With BEEF-vdW, we obtain for monoclinic Sc₃Hf₂NbN₆ (C2/m) (remark: doubtful: it includes the strain energy of another functional's geometry) a formation energy from the elements of -1.73 eV/atom.
Calculations on orthorhombic Al₁₁InP₂Sb₁₀ (Amm2) with MACE-MPA-0+D3(BJ) (machine-learned potential) yield a formation energy from the elements of -0.13 eV/atom.